SrRhGe3 [Cmmm], (131) surface; RPBE; adsorption energy of H by RPBE: -0.16 eV